Simulation summary

compound & symmetry & system & theory & DOS near E$_{F}$ (about ±0.4 eV) [states/eV per atom] \\
\hline
ZrTi$_{2}$TaGe$_{2}$ & P4mm & neutral Ta vacancy (VTa), calculated in a cell of 24 atoms & r²SCAN & 0.748 \\
RhPtPd$_{6}$ & P4/mmm & - & AM05 & 1.702 \\